Calculated properties

Al4Zn3Mg3N8 (C2), ε = +3% along [010], all other strain components zero by r2SCAN meta-GGA -> theoretical electronic band gap 2.2 eV
VReS4 (P-3m1) by PBE+D3(BJ) -> atomic volume 16 Å³ per atom
Ga2SeS, sheet, +1% biaxial strain in its plane by HSE06@PBE -> theoretical electronic band gap 2.6 eV
SnPbTe2 (R-3m) by DFT (PBEsol) -> atomic volume 32 Å³ per atom